Computed values

Task: estimate the HSE06 result for Bi2Se3 (space group Fddd) (carriers: electrons).
Answer: electron mass in HSE06, in the lightest direction 0.06 mₑ, electron mass in HSE06, in the heaviest direction 0.76 mₑ, assured density-of-states mass of the electrons in HSE06 0.42 mₑ, complexity factor of the electrons in HSE06 4.3, assured complexity factor of the electrons in HSE06 4.3 and least vertical distance from the electrons' band to the next, near its edge, in HSE06 0.00 eV

Task: estimate the a fit to the RPA's screening (on r²SCAN's bands) result for HgMoAs2Se2 (space group P3m1, no. 156).
Answer: inverse range of the screening 1.26 Å⁻¹

Q: What does Boltzmann equation in r²SCAN, with Cd's mass set to 24.3 give for cadmium tellurite (CdTeO3) (space group Pbca, no. 61) (temperature: 300, mass of: Cd, mass: 24.3)?
A: The mean width of the phonons, as a share of their frequency, at 300 K by the Boltzmann equation in r2SCAN, with one element's mass changed is 3.70 %, the share of the lattice thermal conductivity that is tunnelling between modes at 300 K by the Boltzmann equation in r2SCAN, with one element's mass changed is 33.67 %, the share of the heat-carrying phonons' scattering that is by four-phonon collisions at 300 K by the Boltzmann equation in r2SCAN, with one element's mass changed is 11.0 % and the free path beyond which half of the heat is carried at 300 K by the Boltzmann equation in r2SCAN, with one element's mass changed is 32.1 nm.

Q: What does r²SCAN give for Ca2Ni15Sb2 (space group R-3m, no. 166)?
A: The density is 7.89 g/cm³, the energy above competing phases is 228 meV/atom, the cohesive energy is 4.15 eV/atom and the states at Fermi level is 0.86 per eV per atom.

Task: estimate the HSE06 result for PdGeS (space group P2_13, no. 198).
Answer: calculated least direct gap 1.09 eV

Task: estimate the HSE06 result for rock-salt magnesium sulfide.
Answer: calculated band gap 3.82 eV

Q: What does r²SCAN+rVV10 give for the (112) surface of AgSi2P3 (space group Imm2)?
A: The surface energy is 0.92 J/m².

Task: estimate the ensemble Monte Carlo (on r²SCAN's valleys corrected by HSE06) result for InAlP2 (space group P-42c, no. 112) (bands: hse06, direction: fastest, kelvin: 300, field: 100, length: 50).
Answer: electron mobility along the field by Monte Carlo 500 cm²/(V s)

Q: What does r²SCAN give for Li2MgB4 (space group R-3m, no. 166)?
A: The density is 1.76 g/cm³, the energy above competing phases is 50 meV/atom, the cohesive energy is 4.41 eV/atom and the states at Fermi level is 0.20 per eV per atom.

Task: estimate the r²SCAN result for Ti3BeB5 (space group R32, no. 155).
Answer: resistivity at 300 K of a square wire 8 nm wide in r2SCAN 19.9 μΩ cm

Task: estimate the PBEsol, with HSE06's band energies result for chalcopyrite CuBS2 (carriers: electrons).
Answer: acoustic phonons' share of the electrons' resistance, to the nearest 5% 30 % and electrons' density-of-states mass on HSE06's bands 0.43 mₑ

Task: estimate the Boltzmann equation in PET-MAD, on a structure that the potential relaxed and DFT didn't result for Li2Ti2NiPdIn2 (space group P-4m2, no. 115) (temperature: 300).
Answer: mean lattice thermal conductivity at 300 K by the Boltzmann equation in a learned potential 3.87 W/(m K), lattice thermal conductivity in its best direction at 300 K by the Boltzmann equation in a learned potential 3.97 W/(m K), lattice thermal conductivity in its worst direction at 300 K by the Boltzmann equation in a learned potential 3.66 W/(m K), ratio of the best direction's lattice thermal conductivity to the worst's at 300 K by the Boltzmann equation in a learned potential 1.09, mean lattice thermal conductivity with one isotope of each element at 300 K by the Boltzmann equation in a learned potential 3.93 W/(m K) and mean width of the phonons, as a share of their frequency, at 300 K by the Boltzmann equation in a learned potential 1.19 %

Task: estimate the HSE06 result for PbNb2O6 (space group C2/c).
Answer: calculated band gap 3.98 eV

Q: What does r²SCAN give for orthorhombic cadmium diphosphide?
A: The shear modulus is 30 GPa and the Young's modulus is 78 GPa.

Task: estimate the G0W0 from r²SCAN result for Ba2SbF7 (space group P2_1/c, no. 14) (gap: G0W0).
Answer: calculated least direct gap by G0W0, before the exciton 7.46 eV

Q: What does PBEsol, with HSE06's band energies give for 1T-tin diselenide (space group P-3m1, no. 164)?
A: The acoustic phonons' share of the electrons' resistance, to the nearest 5% is 15 %, the momentum relaxation time of electrons is 29 fs, the electron mobility from full matrix elements, along the best axis is 190 cm²/(V s), the size of the Seebeck coefficient with 10¹⁸ electrons per cm³, by that model is 450 μV/K, the electrons' density-of-states mass on HSE06's bands is 1.04 mₑ and the electron mobility in the basal plane is 170 cm²/(V s).

Q: What does r²SCAN give for ZnRu2O4 (space group Fd-3m, no. 227)?
A: The largest atomic moment is 0.71 μB, the magnetisation is 0.30 T, the size of the spin polarisation at Fermi level is 100 % and the lead of parallel spins over the best other order is 27 meV per magnetic atom.

Q: What does r²SCAN give for the (212) surface of Na3BiSb2Se6 (space group P-1)?
A: The surface energy is 0.28 J/m².

Task: estimate the r²SCAN result for antifluorite dirhodium phosphide.
Answer: energy of formation -0.84 eV per atom

Task: estimate the r²SCAN+rVV10 result for BaSr3Er2Nb2O12 (space group Cm).
Answer: volume 14.1 Å³ per atom

Task: estimate the r²SCAN+rVV10 result for the (01-11) surface of Cu2Mg5Cd3I18 (space group P321).
Answer: surface energy 0.15 J/m²

Task: estimate the r²SCAN+U result for Ti2O3 (space group Cc).
Answer: energy of formation -3.14 eV per atom
Measurements on Ti2O3 (trigonal, R-3c) find a formation enthalpy of -1521 kJ/mol (298 K).

Task: estimate the HSE06 result for CuBe18BSe20 (space group P-42m).
Answer: calculated band gap 3.02 eV

Q: What does GGA-PBEsol give for the (103) TiTaO4 surface (space group I-4m2, no. 119)?
A: The surface energy is 1.00 J/m².

Task: estimate the r²SCAN result for TiCo4BeGa2 (space group P4/mmm, no. 123).
Answer: shear modulus 111 GPa and Young's modulus 274 GPa

Q: What does r²SCAN give for Ho2Ir (space group Pnma, no. 62)?
A: The shear modulus is 19 GPa and the Young's modulus is 53 GPa.

Q: What does r²SCAN+rVV10 give for K2Ba6Cd7Sn9Ge30 (space group R3, no. 146)?
A: The net moment is 0.00 μB per atom.

Task: estimate the r²SCAN result for the (100) facet of bismuth indate (BiInO3) (space group Pnma, no. 62).
Answer: surface energy 0.85 J/m²

Task: estimate the r²SCAN+rVV10, from the Fermi surface result for Ge2SbO6 (space group P-31m).
Answer: mean plasma frequency 3.15 eV

Q: What does r²SCAN, of the electrons alone, at long wavelengths give for Rb5CuAs2 (space group P6_3/mmc, no. 194)?
A: The birefringence is 0.428 and the refractive index is 2.387.

Q: What does r²SCAN give for indium monosulfide (InS) (space group R-3m, no. 166)?
A: The energy of formation is -0.60 eV per atom.
As measured, InS (Pnnm) has a formation enthalpy of -140.6 kJ/mol (298 K).

Task: estimate the r²SCAN result for InPb2Bi (space group I4/mmm, no. 139).
Answer: shear modulus 10 GPa and Young's modulus 27 GPa